Simulation summary

compound, symmetry, case, theory, remark, result, observed
ordered Ga0.4Al0.6, #166, -, DFT-r2SCAN, -, unit-cell edge length a 2.892 Å; unit cell dimension c 33.92 Å, -
In2AgSr, #166, -, DFT-r2SCAN, -, unit-cell edge length a 4.709 Å; unit cell dimension c 17.94 Å; D_calc 6.149 g/cm^3; average nearest-neighbor distance 3.000 Å; minimum atomic pair distance r_min 2.842 Å, -
AgYNa2I6, #146, -, DFT-r2SCAN, -, unit-cell edge length a 7.873 Å; unit cell dimension c 21.92 Å, -
ReEuBa2O6, #225, -, DFT-PBEsol, not the ground state, unit-cell edge length a 8.422 Å; D_calc 7.882 g/cm^3; average nearest-neighbor distance 2.174 Å; minimum atomic pair distance r_min 1.927 Å, -
Y2I2Cl, #12, -, r²SCAN+D3(BJ), -, unit-cell edge length a 17.19 Å; lattice parameter b 4.002 Å; unit cell dimension c 12.04 Å, -
Zr6PTe29, Amm2, -, r²SCAN+D3(BJ), -, unit-cell edge length a 13.55 Å; lattice parameter b 11.97 Å; unit cell dimension c 14.83 Å, -
SnHgAg2Se4, #31, "Te-on-Ag substitution, sublattice concentration 1/8", DFT-r2SCAN, -, unit-cell edge length a 8.496 Å; lattice parameter b 7.475 Å; unit cell dimension c 7.180 Å; average distance from the impurity site to the 4 nearest atoms 3.094 Å; lattice volume change on a per-atom basis 1.043 %, -
stannite Cu2HgSiTe4, I-42m, "Pd substituting for Si, 1 in 4", DFT-r2SCAN, -, unit-cell edge length a 6.147 Å; unit cell dimension c 11.84 Å; average distance from the impurity site to the 4 nearest atoms 2.588 Å; lattice volume change on a per-atom basis -0.166 %, -
ordered Hg0.125Zn0.875Se0.125Te0.875, #6, "Sb-on-Te substitution (site 3 of 7), sublattice concentration 1/14", DFT-r2SCAN, -, unit-cell edge length a 7.422 Å; lattice parameter b 4.308 Å; unit cell dimension c 14.27 Å; average distance from the impurity site to the 4 nearest atoms 2.624 Å; lattice volume change on a per-atom basis -0.454 %, -
TaPd, P4/mmm, -, DFT-r2SCAN, -, unit-cell edge length a 2.798 Å; unit cell dimension c 4.098 Å, -
PbCaBa, #62, "In-on-Pb substitution, sublattice concentration 1/8", DFT-r2SCAN, -, unit-cell edge length a 8.957 Å; lattice parameter b 5.337 Å; unit cell dimension c 9.800 Å; average distance from the impurity site to the 9 nearest atoms 3.587 Å; lattice volume change on a per-atom basis 0.412 %, -
MgAs2, I4122, "Sc substituting for Mg, 1 in 8", DFT-r2SCAN, -, unit-cell edge length a 7.976 Å; unit cell dimension c 4.560 Å; average distance from the impurity site to the 4 nearest atoms 2.692 Å; lattice volume change on a per-atom basis -0.145 %, -
Mn2La2BaO7, #139, -, DFT-r2SCAN, -, unit-cell edge length a 3.935 Å; unit cell dimension c 20.63 Å, -
Pb6S2Se3Te, #156, "Sb-on-Se substitution (site 1 of 3), sublattice concentration 1/12", DFT-r2SCAN, -, unit-cell edge length a 4.360 Å; unit cell dimension c 21.39 Å; average distance from the impurity site to the 6 nearest atoms 3.095 Å; lattice volume change on a per-atom basis 0.001 %, -
In9Sc2Ca, #123, -, DFT-r2SCAN, -, unit-cell edge length a 4.548 Å; unit cell dimension c 13.73 Å, -
ordered Hf0.5Ti0.5IrCoZn, #115, -, DFT-r2SCAN, -, unit-cell edge length a 4.266 Å; unit cell dimension c 6.061 Å, -
FeCuBr2I2, #5, -, DFT-PBEsol, not the ground state, unit-cell edge length a 8.356 Å; lattice parameter b 10.87 Å; unit cell dimension c 5.824 Å, -
Ga3AlP2Sb2, C2, -, DFT-r2SCAN, -, unit-cell edge length a 12.89 Å; lattice parameter b 5.805 Å; unit cell dimension c 5.802 Å, -
zinc blende ZnO, -, "Se-on-O substitution, sublattice concentration 1/16", DFT-r2SCAN, -, unit-cell edge length a 4.615 Å; average distance from the impurity site to the 4 nearest atoms 2.344 Å; lattice volume change on a per-atom basis 4.144 %, -
VSiC2, #156, "Ga-on-Si substitution (site 2 of 3), sublattice concentration 1/12", DFT-r2SCAN, -, unit-cell edge length a 3.130 Å; unit cell dimension c 15.53 Å; average distance from the impurity site to the 4 nearest atoms 2.014 Å; lattice volume change on a per-atom basis 0.726 %, -
NiPdGe, #129, -, DFT-PBEsol, -, unit-cell edge length a 3.583 Å; unit cell dimension c 6.211 Å, "a = 3.595, c = 6.272 Å (PbFCl type, X-ray diffraction)"
Zr4CSb2As, -, "(11-20) film, around 7 Å in thickness", DFT-PBEsol, -, unit-cell edge length a 6.258 Å; lattice parameter b 13.79 Å; average nearest-neighbor distance 2.515 Å; height difference Δz between the highest and lowest atoms 6.294 Å, -
ordered Hf0.5Ti0.5Al2, #216, -, DFT-r2SCAN, -, unit-cell edge length a 7.342 Å, -
BiSnPt2, #187, -, DFT-r2SCAN, -, unit-cell edge length a 4.256 Å; unit cell dimension c 5.512 Å, -